Computed values

## clean α-Al2O3(0001) surface, Si atom (bonded to 2 C and 2 N) of intact adsorbed SiMe2(NMe2)2, θ = 0.73 nm⁻²
HSE06 ΔSCF on r2SCAN+rVV10 geometries results
remark: not checked against measurements; at best metastable, as a reacted form is lower
Si 2p3/2 CLS w.r.t. Si coordinated to 2 N and 2 C in the free Me2Si(NMe2)2 molecule: 1.57 eV

## bare AlN(10-10) surface, Si atom (bonded to H and 3 N) of intact adsorbed SiH(NMe2)3, θ = 1.08 nm⁻²
PBEsol ΔSCF on r2SCAN+rVV10 geometries results
remark: not checked against measurements; at best metastable, as a reacted form is lower
core-level Si 2p3/2 binding-energy shift (relative to Si bonded to H and 3 N in gaseous SiH(NMe2)3): 1.35 eV

## bare TiSi2 (001) substrate (C54 phase), Si atom (in SiH3; bonded to 3 H, and to Si and Ti of the surface) of reacted Si2H6 (split into 2 × SiH3 (on Si and Ti)), θ = 0.64 nm⁻²
r2SCAN ΔSCF on r2SCAN+rVV10 geometries results
remark: not checked against measurements; the thin slab distorts; the surface is metastable, as it has a lower form; other products may be lower
E_B(Si 2p3/2) + Φ(adsorbate-free surface) − E_B(Si 2p3/2, Si bonded to 3 H and Si in Si2H6 gas): -2.76 eV
Si 2p3/2 core-level shift in the initial-state approximation (referenced to Si bonded to 3 H and Si in gas-phase Si2H6, with the pre-adsorption work function added): 0.21 eV
Si 2p3/2 binding-energy shift due to final-state screening (relative to Si with bonds to 3 H and Si in Si2H6 vapour, after adding the adsorbate-free surface's work function): -2.97 eV

## clean Si(100)-p(2×2) surface with asymmetric dimers, Si atom (in C6H16NSi; bonded to 2 H and N, and to Si of the surface) of reacted SiH3(NiPr2) (split into C6H16NSi (on Si) and H (on Si)), θ = 0.85 nm⁻²
PBEsol ΔSCF on r2SCAN+rVV10 geometries results
remark: not checked against measurements; other products may be lower
ΔE_B(Si 2p3/2) relative to gaseous SiH3(NiPr2) (reference Si bound to 3 H and N): -0.42 eV

## bare NiAl(110), Si atom (bonded to 4 I) of intact adsorbed SiI4, coverage 1.08 per nm²
r2SCAN ΔSCF on r2SCAN+rVV10 geometries results
remark: not checked against measurements; at best metastable, as a reacted form is lower; a charge-transfer final state, so the main line may lie higher
XPS chemical shift of Si 2p3/2 vs. Si bonded to 4 I in SiI4(g) (adsorbate-free surface work function added): -2.69 eV
relaxation contribution to the Si 2p3/2 chemical shift relative to Si bonded to 4 I in the free SiI4 molecule, after addition of the adsorbate-free substrate's work function: -2.85 eV

## bare CoSi2(111), ending in a Si-Co-Si trilayer, Si atom (in C2H6ClSi; bonded to 2 C and Cl, and to Co of the surface) of reacted SiMe2Cl2 (split into C2H6ClSi (on Co) and Cl (on Co and Si)), coverage 0.91 per nm²
r2SCAN ΔSCF on r2SCAN+rVV10 geometries results
remark: not checked against measurements; other products may be lower
core-level Si 2p3/2 binding-energy shift (relative to Si bonded to 2 C and 2 Cl in gaseous SiMe2Cl2, after adding the adsorbate-free surface's work function): -2.84 eV
initial-state part of the Si 2p3/2 shift (relative to Si bonded to 2 C and 2 Cl in gaseous SiMe2Cl2, after adding the adsorbate-free surface's work function): -0.23 eV
final-state (screening) part of the Si 2p3/2 shift (relative to Si bonded to 2 C and 2 Cl in gaseous SiMe2Cl2, after adding the adsorbate-free surface's work function): -2.61 eV

## amorphous SiO2 with a surface OH density of 4.1 nm⁻², Si atom (in C4H13N2Si; bonded to H and 2 N, and to O of the surface) of the adsorbed product of the step O-H* + SiH(NMe2)3 → O-SiH(NMe2)2* + HNMe2, θ = 0.69 nm⁻²
r2SCAN ΔSCF on r2SCAN+rVV10 geometries results
remark: not checked against measurements; one small patch, and a learned potential made the glass; the surface is metastable, as it has a lower form; the product may have lower forms
core-level Si 2p3/2 binding-energy shift (relative to Si bonded to H and 3 N in gaseous SiH(NMe2)3): 1.09 eV
initial-state part of the Si 2p3/2 shift (relative to Si bonded to H and 3 N in gaseous SiH(NMe2)3): 1.59 eV
final-state (screening) part of the Si 2p3/2 shift (relative to Si bonded to H and 3 N in gaseous SiH(NMe2)3): -0.50 eV

## pristine ruthenium (0001) substrate, Si atom (in C3H9Si; bonded to 3 C, and to 3 Ru of the surface) of reacted SiMe3Cl (split into C3H9Si (on Ru) and Cl (on Ru)), θ = 0.99 nm⁻²
PBEsol ΔSCF on r2SCAN+rVV10 geometries results
remark: not checked against measurements; other products may be lower
ΔBE(Si 2p3/2) vs. Si bonded to 3 C and Cl in Me3SiCl(g) after adding Φ of the adsorbate-free surface: -2.00 eV

## clean p(2×2)-reconstructed Si0.5Ge0.5(100) surface with asymmetric dimers, Si atom (in C4H12NSi; bonded to 2 C and N, and to Ge of the surface) of reacted SiMe2(NMe2)2 (split into C4H12NSi (on Ge and Si) and C2H6N (on Si)), θ = 0.82 nm⁻²
PBEsol ΔSCF on r2SCAN+rVV10 geometries results
remark: not checked against measurements; one random arrangement of the alloy; other products may be lower
Si 2p3/2 CLS w.r.t. Si coordinated to 2 N and 2 C in the free Me2Si(NMe2)2 molecule: 0.06 eV

## bare RuAl(110) surface, Si atom (in C2H6Si; bonded to 2 C, and to 2 Ru of the surface) of reacted SiMe2Cl2 (split into C2H6Si (on Ru) and 2 × Cl (on Al and Ru)), θ = 1.00 nm⁻²
PBEsol ΔSCF on r2SCAN+rVV10 geometries results
remark: not checked against measurements; other products may be lower
core-level Si 2p3/2 binding-energy shift (relative to Si bonded to 2 C and 2 Cl in gaseous SiMe2Cl2, after adding the adsorbate-free surface's work function): -3.87 eV

## pristine iridium (111) substrate, Si atom (in CH3Cl2Si; bonded to C and 2 Cl, and to Ir of the surface) of reacted SiMeCl3 (split into CH3Cl2Si (on Ir) and Cl (on Ir)), θ = 0.98 nm⁻²
PBEsol ΔSCF on r2SCAN+rVV10 geometries results
remark: not checked against measurements; other products may be lower
core-level Si 2p3/2 binding-energy shift (relative to Si bonded to C and 3 Cl in gaseous SiMeCl3, after adding the adsorbate-free surface's work function): -2.67 eV

## clean (010) face of orthorhombic NiSi (Pnma, shortest axis b), Si atom (in SiH2; bonded to 2 H, and to 2 Si and Ni of the surface) of reacted SiH3 (split into SiH2 (on Ni and Si) and H (on Si)), θ = 0.89 nm⁻²
PBEsol ΔSCF on r2SCAN+rVV10 geometries results
remark: not checked against measurements; the thin slab distorts; the surface is metastable, as it has a lower form; other products may be lower
XPS chemical shift of Si 2p3/2 vs. Si bonded to 4 H in SiH4(g) (adsorbate-free surface work function added): -2.81 eV

## pristine molybdenum (110) substrate, Si atom (bonded to 3 H, and to 3 Mo of the surface) of intact adsorbed Si2H6, θ = 0.89 nm⁻²
r2SCAN ΔSCF on r2SCAN+rVV10 geometries results
remark: not checked against measurements; partly dissociated, with a bond stretched by over 18%; at best metastable, as a reacted form is lower
E_B(Si 2p3/2) + Φ(adsorbate-free surface) − E_B(Si 2p3/2, Si bonded to 3 H and Si in Si2H6 gas): -2.09 eV
Si 2p3/2 core-level shift in the initial-state approximation (referenced to Si bonded to 3 H and Si in gas-phase Si2H6, with the pre-adsorption work function added): 1.07 eV
Si 2p3/2 binding-energy shift due to final-state screening (relative to Si with bonds to 3 H and Si in Si2H6 vapour, after adding the adsorbate-free surface's work function): -3.16 eV

## bare Cu(111), Si atom (bonded to 3 H, and to 2 Cu of the surface; one of 2 alike) of intact adsorbed Si3H8, coverage 1.14 per nm²
PBEsol ΔSCF on r2SCAN+rVV10 geometries results
remark: not checked against measurements; partly dissociated, with a bond stretched by over 18%
E_B(Si 2p3/2) + Φ(adsorbate-free surface) − E_B(Si 2p3/2, Si bonded to 3 H and Si in Si3H8 gas): -1.70 eV

## pristine surface of amorphous InGaZnO4, Si atom (in SiH3; bonded to 3 H, and to O of the surface; one of 2 alike) of reacted Si2H6 (split into H3OSi (with O from the slab, with no bond to the surface) and SiH3 (on O)), θ = 0.86 nm⁻²
HSE06 ΔSCF on r2SCAN+rVV10 geometries results
remark: not checked against measurements; one small patch, and a learned potential made the glass; other products may be lower
Si 2p3/2 binding energy shift relative to Si bonded to 3 H and Si in gas-phase Si2H6: 0.50 eV

## amorphous HfO2 with a surface OH density of 6.7 nm⁻², Si atom (bonded to 4 F, and to 2 O of the surface) of intact adsorbed SiF4, θ = 0.84 nm⁻²
r2SCAN ΔSCF on r2SCAN+rVV10 geometries results
remark: not checked against measurements; one small patch, and a learned potential made the glass
Si 2p3/2 BE shift from Si with 4 bonded F neighbors in SiF4 vapor: -3.88 eV
initial-state Si 2p3/2 chemical shift referenced to Si bonded to 4 F atoms in the free SiF4 molecule: -1.81 eV
final-state relaxation contribution to the Si 2p3/2 chemical shift from silicon bonded to 4 fluorine atoms in the free SiF4 molecule: -2.07 eV